Computed values

Formula	Symmetry	Method	Remark	Result
Cs3IF2	Immm	r²SCAN+rVV10 shifted to the HSE06 gap	-	onset of direct absorption at 1 per μm 5.39 eV; theoretical onset above band gap 0.11 eV; onset of direct absorption at 10 per μm 5.97 eV; direct absorption at 589 nm 0.00 per μm; efficiency of an ideal solar cell 0.5 μm thick by direct absorption 0.0 %
orthorhombic Ni-Pt-Ga compound Ni₂Pt₅Ga	Pbam, orthorhombic	r²SCAN	-	nearest neighbours (Pt–Ga) 2.57 Å; nearest neighbours (Ni–Pt) 2.62 Å
orthorhombic Mg-Hf-Sn compound Mg₁₄HfSn	Amm2, orthorhombic	r²SCAN	-	theoretical band gap 0.00 eV
trigonal molybdenum aluminum germanide MoAlGe	P3₂12, trigonal	r²SCAN	-	shear modulus 121 GPa; Young's modulus 296 GPa; Poisson ratio 0.22; density 7.26 g/cm³; hydrostatic bulk modulus 175 GPa; universal anisotropy index 0.13
Ba2Ti3O8	C2/m	HSE	-	theoretical least direct gap 4.36 eV; theoretical band gap with spin-orbit coupling 4.32 eV
tetragonal Sr₄SbAsO	I4mm, tetragonal	r²SCAN+rVV10 shifted to the HSE06 gap	-	refractive index at 589 nm (across c) 3.11; refractive index at 589 nm (along c) 2.96
orthorhombic Sr-Ca-Mg-Bi compound SrCaMgBi₂	Cmc2₁, orthorhombic	r²SCAN+rVV10	-	gap slope with pressure -116 meV/GPa; theoretical gap slope with log volume 3.84 eV; hydrostatic bulk modulus 33.1 GPa
tetragonal Zn₄AsNI₂	I4̄, tetragonal	HSE	-	theoretical band gap 2.20 eV
trigonal Ti-Ta-Mn compound Ti₃TaMn₈	P3m1, trigonal	r²SCAN	-	shear modulus 102 GPa; Young's modulus 224 GPa; Poisson ratio 0.10; density 7.44 g/cm³; hydrostatic bulk modulus 92.3 GPa; universal anisotropy index 0.03
monoclinic cesium rubidium plutonium oxide Cs₃Rb₂PuO₆	C2/m, monoclinic	r²SCAN+U	-	net magnetic moment 0.08 μB/atom
Hf4Zr	R-3m	r²SCAN	metallic, and in good metals electrons carry most of the heat	bulk over shear modulus 2.25; longitudinal sound speed 3.68 km/s; transverse sound speed 1.95 km/s; mean sound speed 2.17 km/s; Debye temperature 229 K; minimum lattice thermal conductivity 0.53 W/(m K)
monoclinic barium chromium sulfide BaCr₄S₇	P2₁/c, monoclinic	r²SCAN	-	formation energy -1.30 eV/atom
Co3Al2Si	P4/mmm	r²SCAN	-	net magnetic moment 0.24 μB/atom
Y5Zn	P4/mmm	r²SCAN	-	nearest neighbours (Y–Zn) 3.12 Å; nearest neighbours (Y–Y) 3.50 Å
C14H13NO4	Pc	r²SCAN+rVV10	-	mean Bader charge (C) 0.37 e; mean Bader charge (H) 0.07 e; mean Bader charge (O) -1.19 e; mean Bader charge (N) -1.28 e
monoclinic calcium manganese bromide CaMn₅Br₁₂	C2/m, monoclinic	r²SCAN+U+rVV10	-	mean electron effective mass 1.70 m_e
monoclinic Mg-Pd-Ag compound MgPd₆Ag₃	P2₁/m, monoclinic	r²SCAN	-	field gradient Vzz (Mg) 0.29 ×10²¹ V/m²; field gradient's asymmetry (Mg) 1; quadrupole coupling size (Mg) 1.41 MHz; highest NQR line (Mg) 0.375 MHz
pyrochlore Rh₂Lu₂O₇	-	r²SCAN	-	net magnetic moment 0.18 μB/atom
orthorhombic Ag-Zn-Ga compound Ag₃Zn₂Ga	Cmcm, orthorhombic	r²SCAN	-	width of hyperbolic range 0.00 eV; mean interband ε2 from 800 to 2500 nm 68
rhombohedral CuAsS	R3̄m, rhombohedral	r²SCAN+rVV10	-	reflectance (450 nm) 25 %; reflectance (550 nm) 20 %; reflectance (633 nm) 17 %; reflectance (650 nm) 19 %
monoclinic actinium gold iodide Ac₄AuI₅	C2/m, monoclinic	r²SCAN+rVV10	-	mean Bader basin volume (Au) 43.5 Å³; mean Bader basin volume (Ac) 29.6 Å³; mean Bader basin volume (I) 51.5 Å³
Cs2Co3ScF12	P-1	r²SCAN+U	-	formation energy -2.94 eV/atom
Ba3HfS5	I4/mcm	r²SCAN+rVV10	-	energy above hull 75 meV/atom; cohesive energy 5.43 eV/atom; density 4.88 g/cm³; formation energy with spin-orbit coupling -2.240 eV/atom
trigonal Ga₂Ra₃Ge₄O₁₄	P321, trigonal	r²SCAN	-	nearest neighbours (Ga–O) 1.76 Å; nearest neighbours (Ge–O) 1.77 Å; nearest neighbours (Ra–O) 2.70 Å
rhombohedral rubidium lithium silver fluoride Rb₂LiAg₃F₁₂	R3̄, rhombohedral	r²SCAN	-	field gradient Vzz (Rb) 2.51 ×10²¹ V/m²; field gradient's asymmetry (Rb) 0.00; quadrupole coupling size (Rb) 8.10 MHz; highest NQR line (Rb) 4.05 MHz; field gradient Vzz (Li) -0.025 ×10²¹ V/m²; field gradient's asymmetry (Li) 0.00
monoclinic nickel manganese selenide Ni₂MnSe₄	C2/m, monoclinic	r²SCAN	-	states at the Fermi level 0.49 per eV per atom
rhombohedral aluminum chromium fluoride AlCrF₆	R3̄, rhombohedral	r²SCAN+U shifted to the HSE06 gap	-	refractive index at long wavelengths 1.48; electronic permittivity 2.18; refractive index at 589 nm 1.49; birefringence at long wavelengths 0.002; birefringence at 589 nm 0.003; Abbe number 76
monoclinic strontium antimonide SrSb₃	C2/m, monoclinic	r²SCAN+rVV10	-	interband ε2 (0.5 eV) 7.9; interband ε2 (0.75 eV) 8.7; interband ε2 (1 eV) 7.6; interband ε2 (1.25 eV) 9.3; interband ε2 (1.5 eV) 13; interband ε2 (2 eV) 19
trigonal strontium magnesium arsenide SrMg₂As₂	P3̄m1, trigonal	HSE	-	theoretical least direct gap 2.38 eV; theoretical band gap with spin-orbit coupling 1.86 eV
LaPdSn	Pnma	r²SCAN	-	interband ε2 (3 eV) 9.7; interband ε2 (5 eV) 9.4
monoclinic Li₂MnCO₇S	P2₁/m, monoclinic	r²SCAN+U	-	volume 11.8 Å³/atom
trigonal lead magnesium osmium oxide PbMgOsO₆	P312, trigonal	r²SCAN	-	permittivity at 633 nm (ε1) 4.4; permittivity at 633 nm (ε2) 6.0